First-principles data

Task: estimate the r2SCAN result for Sr6Y2Al4O15 (No. 5).
Answer: rms displacement along one axis at 298 K (Sr) 0.097 Å, rms displacement along one axis at 298 K (Y) 0.067 Å, rms displacement along one axis at 298 K (Al) 0.067 Å and rms displacement along one axis at 298 K (O) 0.105 Å

Q: What does r2SCAN give for LaAs2P (No. 6)?
A: The rms displacement along one axis at 298 K (La) is 0.079 Å, the rms displacement along one axis at 298 K (As) is 0.097 Å and the rms displacement along one axis at 298 K (P) is 0.088 Å.

Task: estimate the r2SCAN result for CoP3 (Im-3).
Answer: rms displacement along one axis at 298 K (Co) 0.049 Å and rms displacement along one axis at 298 K (P) 0.058 Å

Q: What does r2SCAN give for Cu2GaAlS4 (No. 121)?
A: The rms displacement along one axis at 298 K (Cu) is 0.117 Å, the rms displacement along one axis at 298 K (Ga) is 0.089 Å, the rms displacement along one axis at 298 K (Al) is 0.088 Å and the rms displacement along one axis at 298 K (S) is 0.087 Å.

Task: estimate the r2SCAN+rVV10 result for Mg4ZnSe5 (No. 160).
Answer: rms displacement along one axis at 298 K (Mg) 0.124 Å, rms displacement along one axis at 298 K (Zn) 0.123 Å and rms displacement along one axis at 298 K (Se) 0.113 Å

Task: estimate the r2SCAN result for SrGa2P2 (No. 166).
Answer: rms displacement along one axis at 298 K (Sr) 0.090 Å, rms displacement along one axis at 298 K (Ga) 0.087 Å and rms displacement along one axis at 298 K (P) 0.081 Å

Task: estimate the r2SCAN result for Bi2O2Se (No. 139).
Answer: rms displacement along one axis at 298 K (Bi) 0.108 Å, rms displacement along one axis at 298 K (O) 0.089 Å and rms displacement along one axis at 298 K (Se) 0.127 Å

Q: What does r2SCAN give for SrMnRhO6 (No. 149)?
A: The rms displacement along one axis at 298 K (Sr) is 0.090 Å, the rms displacement along one axis at 298 K (Mn) is 0.072 Å, the rms displacement along one axis at 298 K (Rh) is 0.067 Å and the rms displacement along one axis at 298 K (O) is 0.092 Å.

Task: estimate the r2SCAN result for YNi2Ge2 (No. 139).
Answer: rms displacement along one axis at 298 K (Y) 0.080 Å, rms displacement along one axis at 298 K (Ni) 0.095 Å and rms displacement along one axis at 298 K (Ge) 0.085 Å

Q: What does r2SCAN give for ringwoodite (Mg2SiO4)?
A: The rms displacement along one axis at 298 K (Mg) is 0.064 Å, the rms displacement along one axis at 298 K (Si) is 0.051 Å and the rms displacement along one axis at 298 K (O) is 0.062 Å.

Q: What does r2SCAN give for Cu2MnTe2 (No. 216)?
A: The rms displacement along one axis at 298 K (Cu) is 0.151 Å, the rms displacement along one axis at 298 K (Mn) is 0.141 Å and the rms displacement along one axis at 298 K (Te) is 0.110 Å.

Q: What does r2SCAN give for Ca5Ge3O11 (No. 2)?
A: The rms displacement along one axis at 298 K (Ca) is 0.091 Å, the rms displacement along one axis at 298 K (Ge) is 0.074 Å and the rms displacement along one axis at 298 K (O) is 0.099 Å.

Q: What does r2SCAN give for Ba5Y8Zn4O21 (No. 87)?
A: The rms displacement along one axis at 298 K (Ba) is 0.084 Å, the rms displacement along one axis at 298 K (Y) is 0.064 Å, the rms displacement along one axis at 298 K (Zn) is 0.074 Å and the rms displacement along one axis at 298 K (O) is 0.085 Å.

Task: estimate the r2SCAN result for HfTa3C4 (No. 221).
Answer: rms displacement along one axis at 298 K (Hf) 0.045 Å, rms displacement along one axis at 298 K (Ta) 0.054 Å and rms displacement along one axis at 298 K (C) 0.057 Å

Q: What does r2SCAN+rVV10 give for ThTe2I2 (C2/m)?
A: The rms displacement along one axis at 298 K (Th) is 0.118 Å, the rms displacement along one axis at 298 K (Te) is 0.151 Å and the rms displacement along one axis at 298 K (I) is 0.147 Å.

Q: What does r2SCAN give for AgCuAl2Se4 (No. 121)?
A: The rms displacement along one axis at 298 K (Ag) is 0.160 Å, the rms displacement along one axis at 298 K (Cu) is 0.142 Å, the rms displacement along one axis at 298 K (Al) is 0.103 Å and the rms displacement along one axis at 298 K (Se) is 0.106 Å.

Q: What does r2SCAN give for SnNb2O6 (No. 160)?
A: The rms displacement along one axis at 298 K (Sn) is 0.127 Å, the rms displacement along one axis at 298 K (Nb) is 0.072 Å and the rms displacement along one axis at 298 K (O) is 0.095 Å.

Task: estimate the r2SCAN result for YSb5O12 (No. 166).
Answer: rms displacement along one axis at 298 K (Y) 0.147 Å, rms displacement along one axis at 298 K (Sb) 0.068 Å and rms displacement along one axis at 298 K (O) 0.092 Å

Q: What does r2SCAN+rVV10 give for CsErZnSe3 (No. 63)?
A: The rms displacement along one axis at 298 K (Cs) is 0.146 Å, the rms displacement along one axis at 298 K (Er) is 0.101 Å, the rms displacement along one axis at 298 K (Zn) is 0.115 Å and the rms displacement along one axis at 298 K (Se) is 0.103 Å.

Task: estimate the r2SCAN+rVV10 result for K2NaGaAs2 (No. 72).
Answer: rms displacement along one axis at 298 K (K) 0.152 Å, rms displacement along one axis at 298 K (Na) 0.134 Å, rms displacement along one axis at 298 K (Ga) 0.107 Å and rms displacement along one axis at 298 K (As) 0.111 Å

Task: estimate the r2SCAN result for K2Li(NH2)3 (P42/m).
Answer: rms displacement along one axis at 298 K (K) 0.157 Å, rms displacement along one axis at 298 K (Li) 0.150 Å, rms displacement along one axis at 298 K (N) 0.157 Å and rms displacement along one axis at 298 K (H) 0.249 Å

Q: What does r2SCAN+rVV10 give for SrCaZnSbAs (No. 36)?
A: The rms displacement along one axis at 298 K (Sr) is 0.114 Å, the rms displacement along one axis at 298 K (Ca) is 0.104 Å, the rms displacement along one axis at 298 K (Zn) is 0.110 Å, the rms displacement along one axis at 298 K (Sb) is 0.093 Å and the rms displacement along one axis at 298 K (As) is 0.102 Å.

Q: What does r2SCAN give for Eu(SCN)2 (No. 15)?
A: The rms displacement along one axis at 298 K (Eu) is 0.114 Å, the rms displacement along one axis at 298 K (C) is 0.122 Å, the rms displacement along one axis at 298 K (N) is 0.137 Å and the rms displacement along one axis at 298 K (S) is 0.155 Å.

Task: estimate the r2SCAN result for Sr-celsian (SrAl2Si2O8) (No. 15).
Answer: rms displacement along one axis at 298 K (Sr) 0.112 Å, rms displacement along one axis at 298 K (Al) 0.080 Å, rms displacement along one axis at 298 K (Si) 0.079 Å and rms displacement along one axis at 298 K (O) 0.107 Å

Q: What does r2SCAN give for NdZnSbO (No. 129)?
A: The rms displacement along one axis at 298 K (Nd) is 0.084 Å, the rms displacement along one axis at 298 K (Zn) is 0.126 Å, the rms displacement along one axis at 298 K (Sb) is 0.107 Å and the rms displacement along one axis at 298 K (O) is 0.088 Å.

Task: estimate the r2SCAN result for CaCu5-type YFe5 (No. 191).
Answer: rms displacement along one axis at 298 K (Y) 0.078 Å and rms displacement along one axis at 298 K (Fe) 0.080 Å

Q: What does r2SCAN+U give for ErCoO3 (Pnma)?
A: The rms displacement along one axis at 298 K (Er) is 0.059 Å, the rms displacement along one axis at 298 K (Co) is 0.049 Å and the rms displacement along one axis at 298 K (O) is 0.066 Å.

Task: estimate the r2SCAN+rVV10 result for Bi2MgSe4 (R-3m).
Answer: rms displacement along one axis at 298 K (Bi) 0.112 Å, rms displacement along one axis at 298 K (Mg) 0.116 Å and rms displacement along one axis at 298 K (Se) 0.106 Å

Q: What does r2SCAN give for CaPd2As2 (I4/mmm)?
A: The rms displacement along one axis at 298 K (Ca) is 0.110 Å, the rms displacement along one axis at 298 K (Pd) is 0.127 Å and the rms displacement along one axis at 298 K (As) is 0.104 Å.

Q: What does r2SCAN give for GdBi2O4Cl (No. 123)?
A: The rms displacement along one axis at 298 K (Gd) is 0.076 Å, the rms displacement along one axis at 298 K (Bi) is 0.076 Å, the rms displacement along one axis at 298 K (O) is 0.085 Å and the rms displacement along one axis at 298 K (Cl) is 0.135 Å.

Q: What does r2SCAN give for Fe5Ga (Cmmm)?
A: The rms displacement along one axis at 298 K (Fe) is 0.072 Å and the rms displacement along one axis at 298 K (Ga) is 0.076 Å.

Task: estimate the r2SCAN result for ussingite (Na2AlSi3O8(OH)).
Answer: rms displacement along one axis at 298 K (Na) 0.126 Å, rms displacement along one axis at 298 K (Al) 0.080 Å, rms displacement along one axis at 298 K (H) 0.145 Å, rms displacement along one axis at 298 K (Si) 0.078 Å and rms displacement along one axis at 298 K (O) 0.106 Å